First-principles data

r2SCAN meta-GGA gives Sr2SiO4 (Fddd) (at 300 K) a wavenumber below which modes carry 50% of the heat in a polycrystal with 100 nm grains of 72 1/cm and a wavenumber below which modes carry 90% of the heat in a polycrystal with 100 nm grains of 167 1/cm.
r2SCAN meta-GGA predicts that SnMnAgSe4 (Imma) (absolute temperature 300 K) has a wavenumber below which modes carry 50% of the heat in a polycrystal with 100 nm grains of 34 1/cm and a wavenumber below which modes carry 90% of the heat in a polycrystal with 100 nm grains of 96 1/cm.
r2SCAN meta-GGA gives AlSr3N3 (P6_3/m) (absolute temperature 600 K) a wavenumber below which modes carry 50% of the heat in a polycrystal with 100 nm grains of 66 1/cm and a wavenumber below which modes carry 90% of the heat in a polycrystal with 100 nm grains of 161 1/cm.
r2SCAN meta-GGA gives Ba2CuHgO4 (P4/mmm) (at 300 K) a wavenumber below which modes carry 50% of the heat in a polycrystal with 100 nm grains of 77 1/cm and a wavenumber below which modes carry 90% of the heat in a polycrystal with 100 nm grains of 281 1/cm.
r2SCAN meta-GGA gives Sr6YScB6O18 (R-3) (absolute temperature 600 K) a wavenumber below which modes carry 50% of the heat in a polycrystal with 100 nm grains of 54 1/cm and a wavenumber below which modes carry 90% of the heat in a polycrystal with 100 nm grains of 263 1/cm.
r2SCAN meta-GGA gives MgKP (P4/nmm) (absolute temperature 300 K) a wavenumber below which modes carry 50% of the heat in a polycrystal with 100 nm grains of 89 1/cm and a wavenumber below which modes carry 90% of the heat in a polycrystal with 100 nm grains of 232 1/cm.
r2SCAN meta-GGA predicts that Na2LiIrO4 (P2/m) (at 600 K) has a wavenumber below which modes carry 50% of the heat in a polycrystal with 100 nm grains of 107 1/cm and a wavenumber below which modes carry 90% of the heat in a polycrystal with 100 nm grains of 487 1/cm.
r2SCAN meta-GGA predicts that pyrochlore lutetium pyrogermanate (absolute temperature 300 K) has a wavenumber below which modes carry 50% of the heat in a polycrystal with 100 nm grains of 85 1/cm and a wavenumber below which modes carry 90% of the heat in a polycrystal with 100 nm grains of 321 1/cm.
r2SCAN+rVV10 predicts that AlPSe4 (P-42c) (absolute temperature 300 K) has a wavenumber below which modes carry 50% of the heat in a polycrystal with 100 nm grains of 100 1/cm and a wavenumber below which modes carry 90% of the heat in a polycrystal with 100 nm grains of 381 1/cm.
r2SCAN meta-GGA predicts that CdLi2SiO4 (Pmn2_1) (absolute temperature 600 K) has a wavenumber below which modes carry 50% of the heat in a polycrystal with 100 nm grains of 64 1/cm and a wavenumber below which modes carry 90% of the heat in a polycrystal with 100 nm grains of 235 1/cm.
r2SCAN meta-GGA gives SmCrS3 (Pnma) (at 600 K) a wavenumber below which modes carry 50% of the heat in a polycrystal with 100 nm grains of 72 1/cm and a wavenumber below which modes carry 90% of the heat in a polycrystal with 100 nm grains of 219 1/cm.
r2SCAN meta-GGA gives MoCu2O5 (C2/m) (absolute temperature 300 K) a wavenumber below which modes carry 50% of the heat in a polycrystal with 100 nm grains of 50 1/cm and a wavenumber below which modes carry 90% of the heat in a polycrystal with 100 nm grains of 252 1/cm.